Within r2SCAN meta-GGA, CeMnFeGe2 (space group #119) (remark: doubtful) is found to have a ΔEf of -0.5 eV atom⁻¹.
ordered LuTe0.5S0.5 (space group #166) was studied in SCAN+rVV10, where its ΔEf equals -1.7 eV atom⁻¹.
Within CHGNet 0.3.0 (machine-learned potential), LaAu2Li2 (space group #139) (under biaxial strain of +1.6% in the (001) plane, other dimensions fixed) (remark: doubtful: it relaxed to a cell whose proportions differ from the given one's by over 8%) is found to have a strain energy of 3.569 meV per atom and an average in-plane stress (tensile positive) of 1.570 GPa.
YRuIr (space group #74) was studied in DFT (PBEsol) (remark: doubtful: the average over energy may be far from the value at the Fermi level itself, and can even change the other way), where its electronic density of states near the Fermi level (within about 0.2 eV) equals 0.952 states/eV per atom.
Ru2FeAl (space group #225) (parallel spin alignment) was studied in r2SCAN meta-GGA, where its net spin moment equals 0.8 μB per atom.
Within MGGAC, M'-yttrium orthotantalate ([010], [001] shear strain component = +1.2%) is found to have a harmonic mean of the directional hole effective masses of 1.991 m_e.
AsFBr2 (space group #8) was studied in rev-vdW-DF2, where its V/N equals 27 Å³ per atom.
Ca3Au2Zn2Sb4 (space group P-3m1) (+2.4% biaxial strain in the (0001) plane, other dimensions held) was studied in optB88-vdW, where its theoretical band gap equals 0.0 eV.